compound, symmetry, theory, remark, total magnetic moment per atom [μB/atom], lab value
monoclinic thallium indium disulfide, -, r2SCAN+rVV10, -, 0.00, -
CsInO2, Pnma, r2SCAN, -, 0.00, -
CuHg3O4, C2/c, r2SCAN+U, -, 0.00, -
Sc2In8O11, I4/m, r2SCAN, -, 0.00, -
Ba5In2Se6, R-3m, r2SCAN, -, 0.00, -
Ni2Be2P, I4mm, r2SCAN, -, 0.00, -
Cu(CO)(N2)(BF4), Cm, r2SCAN+U+rVV10, -, 0.00, -
Be2Si3CN4, I-4m2, HSE06, -, 0.00, -
TaW3O12(NO2), C2, r2SCAN+U, -, 0.00, -
Ag2BeSnTe4, I-4, HSE06+D3, -, 0.00, -
Ag2BiNi2V2O8(AsO4), C2/c, r2SCAN+U, the magnetic order is undecided, 0.00, -
Nb3SiC3, P63/mmc, PBEsol, -, 0.00, -
Pt3P3S3Cl, Cc, r2SCAN, -, 0.00, -
CsF, P63/mmc, r2SCAN, -, 0.00, -
chalcopyrite AGS, -, r2SCAN, -, 0.00, -
AgAlSi2As4, I-42m, r2SCAN, -, 0.00, -
Pd2Au3, Cmcm, r2SCAN, -, 0.00, -
TlNi4O8, I4/m, r2SCAN, -, 0.08, -
Ta6C5, R-3m, r2SCAN+D4, -, 0.00, -
Sc2ZrN2Se, P-3m1, r2SCAN, -, 0.00, -
AlBSe3, Cc, r2SCAN+D4, -, 0.00, -
BaTh5P4, P-3m1, PBEsol, -, 0.00, -
SiOS, I-43m, r2SCAN, -, 0.00, -
ZrCoBe, P63/mmc, r2SCAN+rVV10, -, 0.00, -
K2NaTeSe2Cl, Amm2, r2SCAN+rVV10, -, 0.00, -
C15 YFe2, Fd-3m, r2SCAN, -, 1.22, saturation moment per atom = 0.967 μB (0 K)
TaIrBe2, F-43m, HSE06, -, 0.00, -
AuScS2, R-3m, HSE06, -, 0.00, -
AcThZn2SiAsO2, P4mm, HSE06, -, 0.00, -
LaZnAlP2O, R3m, HSE06, -, 0.00, -
HfZrC, R-3m, r2SCAN, -, 0.00, -
NbIrGe, Pnma, r2SCAN+rVV10, -, 0.00, -